Calculated properties

Sc5NiTl2Pb (Cmcm, No. 63)
functional: r²SCAN
net magnetic moment: 0.00 μB/atom

K4MgCr2F11 (C2/c, No. 15)
functional: r2SCAN+U
largest atomic moment: 3.08 μB
magnetisation: 0.00 T
lead of parallel spins over the best other order: -1.6 meV per magnetic atom

CsFe(SO4)2 (P-3, No. 147), element: Fe
functional: PBEsol+U+V (U and V by linear response)
largest moment of an atom by PBEsol+U+V: 4.01 μB

Ag2CrO4 (Fd-3m)
functional: r²SCAN
density: 6.07 g/cm³
energy above competing phases: -55 meV/atom
cohesive energy: 4.10 eV/atom
observed: Ag2CrO4 (Pnma): density = 5.63 g/cm³ (298 K)